Pd$_{2}$Ca$_{3}$ in #127, (101)-oriented surface, 14.5 Å thick film by PBEsol => density of states N(E) averaged over approximately E$_{F}$ ± 0.2 eV 0.529 states/eV per atom